When the aqueous cleavage of the In-O bond of In(OH)2(H2O)-OSi(OH)3 (a cluster model of a silicate of In) by H3PO4 (3 further explicit waters, etchant at 1 mol/L, a path on which the metal first binds the new group) is calculated with ωB97M-V/SMD//B3LYP-D4 (remark: this method missed its lab check; the metal has fewer neighbors than in many solids, so may react far more easily than its film; the metal may hold too few waters; ωB97M-V's barriers on metals are below measured ones; forms with a further bridge, which can be much lower, were left out), the free energy of activation ΔG$_{act}$ (25 °C, max. rise from reactants or any prior minimum) is 45.2 kJ mol⁻¹ and the log10 k (Eyring, per bond, k in s⁻¹, 25 °C, 1 M etchant) is 4.9.